## C20H32O6 (C2)
r2SCAN+rVV10 results
C 2p orbital occupancy per atom: 2.8
centroid of the occupied C 2p PDOS (E_VBM = 0): -4.78 eV
H 1s orbital occupancy per atom: 0.7
centroid of the occupied H 1s PDOS (E_VBM = 0): -4.90 eV
O 2p orbital occupancy per atom: 4.4
centroid of the occupied O 2p PDOS (E_VBM = 0): -3.69 eV

## W2P3 (C2/m)
r²SCAN results
R(450 nm): 41 %
R(550 nm): 44 %
R(633 nm): 45 %
R(650 nm): 46 %

## LiAc2CoO6 (I4/mmm)
r2SCAN+U results
m_e* (DOS): 3.7 m_e
effective density of states in the conduction band at 300 K: 1.8e+20 per cm³
energy difference from the first conduction band to the next with the same spin: 0.29 eV
effective mass of holes: 2.7 m_e
density-of-states mass m_d* for holes: 7.8 m_e
hole effective density of states (Nv) at 300 K: 5.4e+20 per cm³

## Mg2Pt6B (P4/mmm)
r²SCAN results
volume per atom: 15 Å^3/atom